| crystal | space group | system | method | remark | result |
|---|---|---|---|---|---|
| KNa3Sr2Te2I4 | C2/m | (10-1) surface, against: InP | HSE06, as a correction to r²SCAN+rVV10 | - | ionisation energy calculated with HSE06 4.91 eV; HSE06 electron affinity 1.31 eV |
| Ra3Mo2O9 | R-3c | (01-12) surface, against: GaAs | HSE06, as a correction to r²SCAN+U | - | ionisation energy calculated with HSE06 6.71 eV; HSE06 electron affinity 2.51 eV |
| NiSnF8 | P-1 | (100) surface | HSE06, as a correction to r²SCAN+rVV10 | - | ionisation energy calculated with HSE06 12.16 eV; HSE06 electron affinity 8.76 eV |
| Nd2Si2O7 (neodymium pyrosilicate) | P-1 | (100) surface, against: SiC | HSE06, as a correction to r²SCAN | about 0.3 eV more on a face of like energy; 4f levels left out | ionisation energy calculated with HSE06 8.36 eV; HSE06 electron affinity 1.80 eV |
| VO(AsO4)·2H2O | Pc | (010) surface | HSE06, as a correction to r²SCAN+rVV10 | - | ionisation energy calculated with HSE06 9.30 eV |
| N2H8ThW6S20Br14 | P-1 | (-111) surface | HSE06, as a correction to r²SCAN+rVV10 | about 0.7 eV more on a face of like energy | ionisation energy calculated with HSE06 5.83 eV; HSE06 electron affinity 2.87 eV |
| BeCrO4 (beryllium chromate) | P3121 | (10-11) surface | HSE06, as a correction to r²SCAN+rVV10 | about 0.9 eV more on a face of like energy | ionisation energy calculated with HSE06 9.10 eV; electron affinity χ of the lowest-energy surface calculated with HSE06 5.14 eV |
| Na2Th8(CN2)5N8 | R-3m | (0001) surface | HSE06, as a correction to r²SCAN | - | ionisation energy calculated with HSE06 2.29 eV; HSE06 electron affinity -0.59 eV |
| Hg3Ga2Sn6I14Br2Cl8 | P-1 | (001) surface | HSE06, as a correction to r²SCAN | - | ionisation energy calculated with HSE06 7.77 eV; HSE06 electron affinity 4.82 eV |
| Cu2CdGeTeSe3 | Cm | (001) surface | HSE06, as a correction to r²SCAN+rVV10 | from the mean of two faces 0.3 eV apart | ionisation energy calculated with HSE06 5.12 eV; HSE06 electron affinity 4.33 eV |
| RbMgAs | P4/nmm | (001) surface | HSE06, as a correction to r²SCAN+rVV10 | - | ionisation energy calculated with HSE06 1.94 eV; electron affinity χ of the lowest-energy surface calculated with HSE06 0.07 eV |
| Cs3TlW2S8 | Pc | (010) surface, against: water | HSE06, as a correction to r²SCAN+rVV10 | - | ionisation energy calculated with HSE06 6.10 eV; HSE06 electron affinity 3.21 eV |
| NbO(AsO4) | P4/n | (001) surface | HSE06, as a correction to r²SCAN+rVV10 | - | ionisation energy calculated with HSE06 10.44 eV; HSE06 electron affinity 5.70 eV |
| Tb6IrI10 | P-1 | (001) surface | HSE06, as a correction to r²SCAN+rVV10 | 4f levels left out | ionisation energy calculated with HSE06 4.30 eV; HSE06 electron affinity 3.84 eV |
| Dy3CdO2(BH4)2Br4F | P3 | (0001) surface, against: GaAs | HSE06, as a correction to r²SCAN+rVV10 | about 0.3 eV less on a face of like energy; 4f levels left out | ionisation energy calculated with HSE06 8.25 eV; HSE06 electron affinity 3.64 eV |
| Ag2MgNb2O4F6 | P21/c | (100) surface | HSE06, with the vacuum from r²SCAN+rVV10 | - | ionisation energy calculated with HSE06 9.24 eV; electron affinity χ of the lowest-energy surface calculated with HSE06 5.81 eV |